DFT results

crystal; symmetry; case; method; remark; result
the aqueous equilibrium [Rh(NH3)(H2O)5]³⁺ + NH3 ⇌ [Rh(NH3)2(H2O)4]³⁺ + H2O; -; -; ωB97M-V/C-PCM//B3LYP-D4 with no outer waters; the same calculation in ωB97M-V/SMD missed its lab check; base-10 logarithm of the binding constant K at 25 °C 15.9
amorphous oxide of In and Ga in the atomic ratio 3:1; -; "Ga atom (bonded to 6 O; 3.65 Å from the defect) at interstitial H (charge -1; as H on metal; nearest metals Ga at 1.7 Å, In at 2.3 Å, Ga at 2.9 Å, Ga at 3.2 Å and In at 3.3 Å)"; r2SCAN; "not checked against measurements; a learned potential made the glass; usually not the lowest form at this charge; without the cell's charged background, about 0.2 eV higher per unit of positive charge; with the core hole its sign may differ"; "initial-state ΔBE(Ga 1s) vs. the Ga mean in the defect-free film -0.36 eV; Ga 1s binding energy shift in the initial-state approximation, relative to the same atom without the defect -0.08 eV"
(La, Sc) co-doped Ruddlesden-Popper Sr4Ti3O10 (2 La on Sr sites and 2 Sc on Ti sites per 2 formula units); -; lowest-energy ordering found, relaxed to zero stress, SG P1, in-plane axes of the ideal Ruddlesden-Popper cell labeled a ≤ b; r2SCAN+rVV10; "not checked against measurements; the Ruddlesden-Popper cell can't hold tilts that may lower it; the cell is polar, so this may be a frozen ferroelectric's response; includes local shifts around the defects"; ionic dipole moment per unit volume from formal charges 1.0 μC/cm²
the reaction CHCCH* → CHC* + CH* on Rh(100); -; -; r2SCAN+rVV10//rev-vdW-DF2; not checked against measurements; reaction energy with each species adsorbed separately -0.85 eV
reaction Ru(hfac)2(CO)2(g) + 7/9 (CH3)3CNH2(g) → Ru(s) + 4 CF3CHO(g) + 13/9 CH3CCH(g) + 7/9 HCN(g) + 2 CO(g); -; hfac: hexafluoroacetylacetonate; ωB97M(2) with measured sublimation enthalpies; the same calculation in ωB97M-V missed its lab check; change in enthalpy on reaction, ΔH, at 298 K 7.67 eV
IrO(chd) adsorbed on Ir(100); -; chd: 1,3-cyclohexadiene; rev-vdW-DF2; -; "net charge of the adsorbed species by Bader analysis -0.35 e; ΔΦ (after minus before adsorption) at one adsorbate per 1.19 nm² -0.98 eV; ω_max of the adsorbate (harmonic) 3034 cm⁻¹"
Ge (Fd-3m) with Ti on 0.781% of the Ge sites (3.4×10²⁰ cm⁻³); -; periodic array of neutral dopants, at the undoped r2SCAN lattice, no spin-orbit coupling, conduction band edge taken at L; HSE06 on r2SCAN geometries; not checked against measurements; "centroid of the Ti d resonance in the conduction band with respect to the VBM 1.27 eV; lowest energy of the titanium d level in the conduction band, referenced to the top of the valence band 0.95 eV; top of the Ti d states in the conduction band, measured from the valence band maximum 1.56 eV; fractional occupation of the Ti d level in the conduction band 0.0 %; Ti contribution to the Ti d-derived level in the conduction band 50 %"
SiHCl3* → SiCl3* + H* on Si-terminated IrSi(011) (b < a < c) with 5.1 F nm⁻² preadsorbed; -; periodic surface cell of 1.57 square nanometres; optB88-vdW//rev-vdW-DF2; "the same calculation in rev-vdW-DF2 missed its lab check on clean surfaces' barriers; any barrier to entering the layer is left out"; E_TS relative to the gas-phase reactant -0.20 eV
amorphous form of Ga2O3; -; "Ga atom (bonded to 4 O; 3.74 Å from the defect) at an O vacancy (charge +2; the missing O was bonded to 3 Ga; nearest metals Ga at 1.6 Å, Ga at 2.5 Å, Ga at 2.7 Å, Ga at 3.2 Å and Ga at 3.3 Å)"; LAK on r2SCAN geometries; "such values missed their lab check; a learned potential made the glass"; C_Q(⁷¹Ga) -10.9 MHz
ordered Ga0.25Al0.75P; P-43m, #215; Ru_{Ga}, ordered alloy; HSE06; "less sure for a partly filled d or f shell; a charge may not be stable"; "E(-/2-) - E_VBM 2.17 eV; E_CBM - E(-/2-) 0.13 eV"
interstitial N at the coincidence interface of C54 TiSi2(001) with N-terminated TiN(111); -; 1.38 nm² per solute atom, 7:19 coincidence of surface unit cells, 4.2° in-plane rotation, strain in TiN of -3.1% and -3.6%, a-axis shortest and c-axis longest; r2SCAN; "this method missed its lab check; an idealized interface, with no sites tried inside the TiN; may depend strongly on the coverage; the host has moments that may be an artifact; the conductor would break within itself first; the fracture surfaces are metastable"; "Rice-Wang change in cleavage work per impurity atom (negative when embrittling), impurity left on the TiN side of the cleaved interface 1.51 eV; ΔW_sep (solute on the TiN fracture surface) 0.18 J/m2"
6-layer WS2 in AbA CaC BcB CaC AbA BcB stacking; -; site letters run upward through the stack, cations lowercase and anions uppercase; optB86b-vdW; not checked against measurements; "VB edge position relative to E_vac on the upper side -5.413 eV; conduction band minimum relative to the top vacuum level -4.346 eV"
purple plague; Fm-3m, #225; unsupported (110) film with a thickness of 2.34 nm, made, conduction along [1-10] at 300 K, 11 atomic planes thick; RPBE on rescaled r2SCAN geometries; not checked against measurements; "width-normalized ballistic conductance 18.6 G₀/nm; ballistic conductance per unit cross-sectional area 0.608 ×10¹⁵ S/m²; bulk-normalized ballistic conductance per area 0.870; CRTA conductivity divided by the bulk value at identical τ 0.750"
single Cl adatom on clean ZrN(100); -; -; rev-vdW-DF2; "the same calculation in r2SCAN+rVV10 missed its lab check on barriers; the saddle is unconfirmed; the program warned about an electronic state"; minimum activation energy for surface diffusion by hopping 0.174 eV
HfF4 in amorphous form; -; ligand transfer F* + Al(C2H5)3 → C2H5* + AlF(C2H5)2, which hands C2H5 to a top Hf atom (originally bonded to 6 F), in-plane supercell area: 1.39 nm2; ωB97M-V//r2SCAN+rVV10; "r2SCAN+rVV10 missed its lab check on barriers; a higher saddle may lie on the way; a lower path may exist; a more strongly bound state lies off this path; one site of one small amorphous model"; overall energy barrier, desorption included (largest energy rise from any state to any later state) 1.99 eV
Si dangling bond with three N back-bonds plus an added Br atom near the interface between SiO2 and Si3N4; -; 6.8 Å into the a-Si3N4 from interface 1; HISS; "one site in one model; the site was built around H, so may be tight; a lower structure may be missing; the passivant doesn't stay bonded at the defect; the defect moves or rebonds away from this site; a nearby site is lower; a lower state of another sort isn't counted; its rebonding leaves an atom further out short of a bond; not checked against measurements"; energy required to remove the Br atom to a free atom, with the Fermi level at the VBM of amorphous Si3N4 1.04 eV